Calculated properties

Q: What does TASK on r²SCAN geometries give for niobium-doped In2O3 (Ia-3) containing 9.5×10²⁰ cm⁻³ of substitutional Nb_In (3.12% of that sublattice) (periodic array of neutral dopants, site beside 6 O, at the undoped r2SCAN lattice, site symmetry 2, no spin-orbit coupling) (remark: not checked against measurements; another form is close in energy, and other methods may prefer it; its carriers are neither clearly free nor bound)?
A: The mean energy of the second-lowest Nb d level in the conduction band (above the valence band edge) is 4.61 eV, the bottom of the second-lowest Nb d level in the conduction band (above the valence band edge) is 4.21 eV, the top of the second-lowest Nb d level in the conduction band (above the valence band edge) is 5.24 eV, the filling of the second-lowest Nb d level in the conduction band is 0.0 % and the share on Nb of the second-lowest Nb d level in the conduction band is 59 %.